Formula  Case  Method  Remark  Valence band maximum relative to the vacuum above [eV]  Conduction band minimum relative to the vacuum above [eV]
ZrSSe (Se-Zr-S upward) on PtSe₂, AbC AcB stacked heterobilayer  stacking order: bottom → top, anions: uppercase, in-plane lattices: strained to match  optB86b-vdW  not checked against measurements  -5.595  -5.313